Simulation summary

According to r²SCAN ΔSCF on r²SCAN+rVV10 geometries, a Mg atom (bonded to 5 C, and to 2 O of the surface) of intact adsorbed MgCp2 on hydroxylated monoclinic ZrO2(-111), with 4.5 bridging OH per nm² (coverage 0.75 per nm²) (remark: not checked against measurements; partly dissociated, with a bond stretched by over 18%; a bond of the surface opens) has a core-level Mg 2p3/2 binding-energy shift (relative to Mg bonded to 10 C in gaseous MgCp2) of -1.80 eV, an initial-state part of the Mg 2p3/2 shift (relative to Mg bonded to 10 C in gaseous MgCp2) of -0.69 eV and a final-state (screening) part of the Mg 2p3/2 shift (relative to Mg bonded to 10 C in gaseous MgCp2) of -1.11 eV.
At the ωB97M-V/SMD//B3LYP-D4 level, Si–N bond cleavage in Si(NH2)F2-N(SiH3)2 (a silicon nitride cluster model) by OH⁻ with N(CH3)4⁺ in aqueous solution (reactants plus 3 explicit H2O, preformed etchant complex conc. 1 M, associative mechanism) (remark: this method missed its lab check; ωB97M-V's Si-N barriers are far below those from measured etch rates) shows a Gibbs energy barrier at 25 °C (largest rise from the reactants or any minimum reached first) of 65.1 kJ/mol and a log10 of the Eyring rate per bond in s⁻¹ (25 °C, 1 mol/L of preassociated etchant) of 1.4.